Calculated properties

formula, symmetry, theory, volume [Å3/atom]
Zr2InN, R3m, HSE06, 17.3